Calculated properties

[r²SCAN+rVV10] ordered YBr₁.₅Cl₁.₅ [R3, no. 146]: formation energy = -2.4 eV per atom
[r²SCANh] chalcopyrite AgFeSe2 [I-42d]: band gap by r2SCANh = 1.52 eV, excess of the least direct gap over the band gap by r2SCANh = 0.18 eV; vs experimental value: band gap = 0.23 eV (chalcopyrite)
[r2SCAN] LaPtGe [I4₁md, no. 109]: formation energy = -1.2 eV per atom
[r2SCAN] Ho3In5 [Cmcm]: volume = 25 Å³ per atom
[r²SCAN+rVV10] Tl₂CdSiTe₄ [I4̄2m, no. 121]: formation energy = -0.3 eV per atom
[r2SCAN] AlF₃ (aluminium fluoride) [Imma, no. 74]: formation energy = -3.8 eV per atom; vs experimental value: AlF3 (R-3c): formation enthalpy = -1504 kJ/mol, or -3.897 eV/atom (298 K)
[r2SCAN] NaLaTi₂O₆ (sodium lanthanum titanate) [R3, no. 146]: density = 5.08 g/cm³, cohesive energy = 6.46 eV/atom
[r2SCAN] NaPd₂ [Fd3̄m, no. 227]: resistivity at 300 K of a square wire 8 nm wide in r2SCAN = 25.5 μΩ cm
[r²SCAN+U] Li₃Co₅O₁₀ [C2/m, no. 12]: formation energy = -1.4 eV per atom
[r2SCAN] Sr2RuIr4B4 [Fmmm]: density = 11.37 g/cm³, cohesive energy = 6.28 eV/atom, states at Fermi level = 0.421 per eV per atom
[r2SCAN] rock-salt SnS [Fm-3m]: density = 5.10 g/cm³, cohesive energy = 3.50 eV/atom, states at Fermi level = 0.013 per eV per atom; vs experimental value: SnS (Pnma): cohesive energy = 682 kJ/mol, or 3.53 eV per atom (heats of formation); SnS (herzenbergite, Pnma): density = 5.2 g/cm³ (from X-ray cell)
[PBEsol with the coupling to phonons] Ra₂CuZn [R3m, no. 160]: Sommerfeld coefficient γ = 8.38 mJ/(mol K²)